Q: What does PBEsol+DMFT give for a (110)-oriented surface of Ir1 O1 Ti3 (#63) (5.7 Å film)?
A: The highest long-lived on-site d-electron moment in the paramagnetic (PM) phase is 0.222 Bohr magnetons, the highest instantaneous on-site magnetic moment of the d electrons is 1.604 Bohr magnetons and the ratio of the quasiparticle effective mass to the band mass is 1.260.

Q: What does PBEsol+DMFT give for L10 CoPt (P4/mmm)?
A: The highest long-lived on-site d-electron moment in the paramagnetic (PM) phase is 1.229 Bohr magnetons and the highest instantaneous on-site magnetic moment of the d electrons is 1.784 Bohr magnetons.

Q: What does PBEsol+DMFT give for a (110)-oriented surface of Cs2 Ni3 S4 (#69) (7.6 Å film)?
A: The highest long-lived on-site d-electron moment in the paramagnetic (PM) phase is 0.969 Bohr magnetons and the highest instantaneous on-site magnetic moment of the d electrons is 1.104 Bohr magnetons.

Task: estimate the PBEsol+DMFT result for a neutral v(Ti) center (site 3 of 3) in Cr2 N6 Nb1 Ti3 (#156) (48-atom cell).
Answer: highest long-lived on-site d-electron moment in the paramagnetic (PM) phase 2.626 Bohr magnetons and highest instantaneous on-site magnetic moment of the d electrons 2.909 Bohr magnetons

Task: estimate the PBEsol+DMFT result for a (11-20)-oriented surface of Hg1 Mn1 Te2 (#166) (5.7 Å film).
Answer: highest long-lived on-site d-electron moment in the paramagnetic (PM) phase 3.652 Bohr magnetons and highest instantaneous on-site magnetic moment of the d electrons 3.789 Bohr magnetons

Task: estimate the PBEsol+DMFT result for a Sc(Y) center in GdFeO3-type YTiO3 (1 in 8).
Answer: highest long-lived on-site d-electron moment in the paramagnetic (PM) phase 0.878 Bohr magnetons and highest instantaneous on-site magnetic moment of the d electrons 1.337 Bohr magnetons

Task: estimate the PBEsol+DMFT result for Ge1 Mn2 (#194).
Answer: highest long-lived on-site d-electron moment in the paramagnetic (PM) phase 3.236 Bohr magnetons and highest instantaneous on-site magnetic moment of the d electrons 3.459 Bohr magnetons

Task: estimate the PBEsol+DMFT result for a (0001)-oriented film of cobalt (Co) (about 10 Å thick).
Answer: highest long-lived on-site d-electron moment in the paramagnetic (PM) phase 0.933 Bohr magnetons, highest instantaneous on-site magnetic moment of the d electrons 1.672 Bohr magnetons and ratio of the quasiparticle effective mass to the band mass 2.279

Q: What does PBEsol+DMFT give for As substituting for Fe in FeAl6 (Cmcm) (1 in 4)?
A: The highest long-lived on-site d-electron moment in the paramagnetic (PM) phase is 0.181 Bohr magnetons and the highest instantaneous on-site magnetic moment of the d electrons is 1.651 Bohr magnetons.

Q: What does PBEsol+DMFT give for Co1 Cu1 (#166)?
A: The highest long-lived on-site d-electron moment in the paramagnetic (PM) phase is 0.771 Bohr magnetons, the highest instantaneous on-site magnetic moment of the d electrons is 1.598 Bohr magnetons and the ratio of the quasiparticle effective mass to the band mass is 2.119.

Q: What does PBEsol+DMFT give for B3 Nb2 V2 (#12)?
A: The highest long-lived on-site d-electron moment in the paramagnetic (PM) phase is 0.145 Bohr magnetons, the highest instantaneous on-site magnetic moment of the d electrons is 1.743 Bohr magnetons and the ratio of the quasiparticle effective mass to the band mass is 1.160.

Q: What does PBEsol+DMFT give for the (010) surface of WCo5Pt6 (Cmmm) (5.7 Å film)?
A: The highest long-lived on-site d-electron moment in the paramagnetic (PM) phase is 1.838 Bohr magnetons and the highest instantaneous on-site magnetic moment of the d electrons is 1.967 Bohr magnetons.